Simulation summary

Within PBEsol + Boltzmann transport with electron-phonon scattering, rhombohedral Ca2N [#166] (remark: the same calculation in r2SCAN missed its lab check; without dispersion, so weakly bound layers or chains may lie too far apart) is found to have a phonon-limited electrical resistivity along a at 295 K of 7.46 μΩ·cm, a ρc(295 K), phonon-limited of 118 μΩ·cm, a 295 K lattice-scattering resistivity ρph (harmonic mean over the three principal axes) of 10.8 μΩ·cm and an electron mean free path at 295 K, ρλ/ρph of 26.6 nm.

CaF2-type NiSi2 was studied in PBEsol + Boltzmann transport with electron-phonon scattering (remark: the same calculation in r2SCAN missed its lab check), where its resistivity due to electron-phonon scattering at 295 K equals 10.9 μΩ·cm and its electron mean free path at 295 K, ρλ/ρph equals 11.8 nm.

Within RPBE + Boltzmann transport with electron-phonon scattering, cubic InPd2Y [#225] (remark: the same calculation in r2SCAN missed its lab check; the lattice has imaginary phonons at 295 K in one or more functionals) is found to have a resistivity due to electron-phonon scattering at 295 K of 21.2 μΩ·cm and an electron mean free path at 295 K, ρλ/ρph of 5.06 nm.

Within r2SCAN + Boltzmann transport, orthorhombic Ni3Sb (with the a axis shorter than b) (remark: this method missed its lab check) is found to have a phonon-limited electrical resistivity along a at 295 K of 8.84 μΩ·cm, a b-axis phonon-limited resistivity at 295 K of 15.0 μΩ·cm, a ρc(295 K), phonon-limited of 11.6 μΩ·cm and a phonon-limited electrical resistivity at 295 K, averaged over directions of 11.3 μΩ·cm.

β-LiAl [Fd-3m] was studied in PBEsol + Boltzmann transport (remark: the same calculation in r2SCAN missed its lab check), where its resistivity due to electron-phonon scattering at 295 K equals 33.7 μΩ·cm, its resistivity due to electron-phonon scattering at 373 K equals 42.6 μΩ·cm and its resistivity due to electron-phonon scattering at 673 K equals 64.7 μΩ·cm.

YAg2 [I4/mmm] was studied in RPBE + Boltzmann transport with electron-phonon scattering (remark: the same calculation in r2SCAN missed its lab check), where its phonon-limited electrical resistivity along a at 295 K equals 11.3 μΩ·cm, its ρc(295 K), phonon-limited equals 11.1 μΩ·cm, its 295 K lattice-scattering resistivity ρph (harmonic mean over the three principal axes) equals 11.2 μΩ·cm and its electron mean free path at 295 K, ρλ/ρph equals 14.9 nm.

Within r2SCAN + Boltzmann transport, B2 ScCu [Pm-3m] (remark: this method missed its lab check) is found to have a resistivity due to electron-phonon scattering at 295 K of 22.6 μΩ·cm, a resistivity due to electron-phonon scattering at 373 K of 28.8 μΩ·cm and a resistivity due to electron-phonon scattering at 673 K of 51.7 μΩ·cm.

Within PBEsol + Boltzmann transport, Ag [Fm-3m] is found to have a resistivity due to electron-phonon scattering at 295 K of 1.60 μΩ·cm, a resistivity due to electron-phonon scattering at 373 K of 2.04 μΩ·cm and a resistivity due to electron-phonon scattering at 673 K of 3.72 μΩ·cm.

Within r2SCAN + Boltzmann transport, tetragonal Be2Ta3 [#127] (remark: this method missed its lab check; the phonons aren't converged; the mean free path is too short for Boltzmann transport to be reliable) is found to have a phonon-limited electrical resistivity along a at 295 K of 38.0 μΩ·cm, a ρc(295 K), phonon-limited of 21.6 μΩ·cm and a phonon-limited electrical resistivity at 295 K, averaged over directions of 30.3 μΩ·cm.

CsCl-type TlY was studied in PBEsol + Boltzmann transport with electron-phonon scattering (remark: the same calculation in r2SCAN missed its lab check), where its resistivity due to electron-phonon scattering at 295 K equals 35.3 μΩ·cm and its electron mean free path at 295 K, ρλ/ρph equals 5.55 nm.

rock-salt ZrN [#225] was studied in RPBE + Boltzmann transport (remark: the same calculation in r2SCAN missed its lab check; the phonons aren't converged), where its resistivity due to electron-phonon scattering at 295 K equals 13.9 μΩ·cm, its resistivity due to electron-phonon scattering at 373 K equals 18.6 μΩ·cm and its resistivity due to electron-phonon scattering at 673 K equals 35.8 μΩ·cm.

A15 Mo3Si was studied in PBEsol + Boltzmann transport (remark: the same calculation in r2SCAN missed its lab check), where its resistivity due to electron-phonon scattering at 295 K equals 12.5 μΩ·cm, its resistivity due to electron-phonon scattering at 373 K equals 16.4 μΩ·cm and its resistivity due to electron-phonon scattering at 673 K equals 31.1 μΩ·cm.

Within r2SCAN + Boltzmann transport with electron-phonon scattering, hexagonal Hg2Na [#191] (remark: this method missed its lab check; the lattice has imaginary phonons at 295 K in one or more functionals) is found to have a phonon-limited electrical resistivity along a at 295 K of 24.2 μΩ·cm, a ρc(295 K), phonon-limited of 19.8 μΩ·cm, a 295 K lattice-scattering resistivity ρph (harmonic mean over the three principal axes) of 22.6 μΩ·cm and an electron mean free path at 295 K, ρλ/ρph of 6.00 nm.

PdCd [P4/mmm] was studied in RPBE + Boltzmann transport with electron-phonon scattering (remark: the same calculation in r2SCAN missed its lab check), where its phonon-limited electrical resistivity along a at 295 K equals 5.01 μΩ·cm, its ρc(295 K), phonon-limited equals 2.51 μΩ·cm, its 295 K lattice-scattering resistivity ρph (harmonic mean over the three principal axes) equals 3.76 μΩ·cm and its electron mean free path at 295 K, ρλ/ρph equals 32.1 nm.

NiRhP [P4/nmm] was studied in r2SCAN + Boltzmann transport with electron-phonon scattering (remark: this method missed its lab check), where its phonon-limited electrical resistivity along a at 295 K equals 19.9 μΩ·cm, its ρc(295 K), phonon-limited equals 19.2 μΩ·cm, its 295 K lattice-scattering resistivity ρph (harmonic mean over the three principal axes) equals 19.7 μΩ·cm and its electron mean free path at 295 K, ρλ/ρph equals 16.0 nm.

Within RPBE + Boltzmann transport, L12 Rh3Nb (remark: the same calculation in r2SCAN missed its lab check) is found to have a resistivity due to electron-phonon scattering at 295 K of 9.60 μΩ·cm, a resistivity due to electron-phonon scattering at 373 K of 12.4 μΩ·cm and a resistivity due to electron-phonon scattering at 673 K of 23.0 μΩ·cm.

rock-salt NbC was studied in PBEsol + Boltzmann transport (remark: the same calculation in r2SCAN missed its lab check; the mean free path is too short for Boltzmann transport to be reliable), where its resistivity due to electron-phonon scattering at 295 K equals 17.9 μΩ·cm, its resistivity due to electron-phonon scattering at 373 K equals 23.8 μΩ·cm and its resistivity due to electron-phonon scattering at 673 K equals 45.2 μΩ·cm.

Within RPBE + Boltzmann transport with electron-phonon scattering, L12 Pt3Zn [Pm-3m] (remark: the same calculation in r2SCAN missed its lab check) is found to have a resistivity due to electron-phonon scattering at 295 K of 16.9 μΩ·cm and an electron mean free path at 295 K, ρλ/ρph of 4.02 nm.

Within PBEsol + Boltzmann transport with electron-phonon scattering, rhombohedral GaCu2Sr [#166] (remark: the same calculation in r2SCAN missed its lab check) is found to have a phonon-limited electrical resistivity along a at 295 K of 9.60 μΩ·cm, a ρc(295 K), phonon-limited of 63.7 μΩ·cm, a 295 K lattice-scattering resistivity ρph (harmonic mean over the three principal axes) of 13.4 μΩ·cm and an electron mean free path at 295 K, ρλ/ρph of 8.09 nm.

Within RPBE + Boltzmann transport with electron-phonon scattering, NaPb3 [Pm-3m] (remark: the same calculation in r2SCAN missed its lab check) is found to have a resistivity due to electron-phonon scattering at 295 K of 35.6 μΩ·cm and an electron mean free path at 295 K, ρλ/ρph of 3.10 nm.

Within r2SCAN + spin-orbit coupling + Boltzmann transport, CaRh2Ge2 [I4/mmm] (remark: the same calculation in r2SCAN missed its lab check) is found to have a phonon-limited electrical resistivity along a at 295 K of 16.9 μΩ·cm, a ρc(295 K), phonon-limited of 8.95 μΩ·cm and a phonon-limited electrical resistivity at 295 K, averaged over directions of 13.1 μΩ·cm.

MnP-type PdSi was studied in RPBE + Boltzmann transport (remark: the same calculation in r2SCAN missed its lab check), where its phonon-limited electrical resistivity along a at 295 K equals 13.8 μΩ·cm, its b-axis phonon-limited resistivity at 295 K equals 19.4 μΩ·cm, its ρc(295 K), phonon-limited equals 18.9 μΩ·cm and its phonon-limited electrical resistivity at 295 K, averaged over directions equals 17.0 μΩ·cm.

Within RPBE + Boltzmann transport with electron-phonon scattering, cubic Ir3V [#221] (remark: the same calculation in r2SCAN missed its lab check) is found to have a resistivity due to electron-phonon scattering at 295 K of 12.6 μΩ·cm and an electron mean free path at 295 K, ρλ/ρph of 8.53 nm.

Within RPBE + Boltzmann transport with electron-phonon scattering, rock-salt ScSb [#225] (remark: the same calculation in r2SCAN missed its lab check; without dispersion, so weakly bound layers or chains may lie too far apart) is found to have a resistivity due to electron-phonon scattering at 295 K of 18.3 μΩ·cm and an electron mean free path at 295 K, ρλ/ρph of 24.2 nm.

B20 CoSi was studied in PBEsol + Boltzmann transport (remark: the same calculation in r2SCAN missed its lab check), where its resistivity due to electron-phonon scattering at 295 K equals 65.4 μΩ·cm, its resistivity due to electron-phonon scattering at 373 K equals 72.8 μΩ·cm and its resistivity due to electron-phonon scattering at 673 K equals 94.4 μΩ·cm.

Within RPBE + Boltzmann transport with electron-phonon scattering, L12 AlZr3 (remark: the same calculation in r2SCAN missed its lab check) is found to have a resistivity due to electron-phonon scattering at 295 K of 34.8 μΩ·cm and an electron mean free path at 295 K, ρλ/ρph of 4.29 nm.

Within PBEsol + Boltzmann transport, half-Heusler SnCuMg (remark: the same calculation in r2SCAN missed its lab check) is found to have a resistivity due to electron-phonon scattering at 295 K of 5.44 μΩ·cm, a resistivity due to electron-phonon scattering at 373 K of 7.00 μΩ·cm and a resistivity due to electron-phonon scattering at 673 K of 12.9 μΩ·cm.

Within r2SCAN + Boltzmann transport with electron-phonon scattering, L12 SnPd3 [#221] (remark: this method missed its lab check) is found to have a resistivity due to electron-phonon scattering at 295 K of 24.1 μΩ·cm and an electron mean free path at 295 K, ρλ/ρph of 18.8 nm.

Within RPBE + Boltzmann transport with electron-phonon scattering, Li2RhGa [F-43m] (remark: the same calculation in r2SCAN missed its lab check) is found to have a resistivity due to electron-phonon scattering at 295 K of 8.69 μΩ·cm and an electron mean free path at 295 K, ρλ/ρph of 11.5 nm.

L12 Rh3Ti was studied in PBEsol + Boltzmann transport (remark: the same calculation in r2SCAN missed its lab check), where its resistivity due to electron-phonon scattering at 295 K equals 11.2 μΩ·cm, its resistivity due to electron-phonon scattering at 373 K equals 14.6 μΩ·cm and its resistivity due to electron-phonon scattering at 673 K equals 27.1 μΩ·cm.

Within PBEsol + Boltzmann transport, Li2PdAl [F-43m] (remark: the same calculation in r2SCAN missed its lab check) is found to have a resistivity due to electron-phonon scattering at 295 K of 7.21 μΩ·cm, a resistivity due to electron-phonon scattering at 373 K of 9.43 μΩ·cm and a resistivity due to electron-phonon scattering at 673 K of 17.7 μΩ·cm.

tetragonal AgZr2 [#139] was studied in r2SCAN + Boltzmann transport with electron-phonon scattering (remark: this method missed its lab check), where its phonon-limited electrical resistivity along a at 295 K equals 27.9 μΩ·cm, its ρc(295 K), phonon-limited equals 21.5 μΩ·cm, its 295 K lattice-scattering resistivity ρph (harmonic mean over the three principal axes) equals 25.4 μΩ·cm and its electron mean free path at 295 K, ρλ/ρph equals 6.65 nm.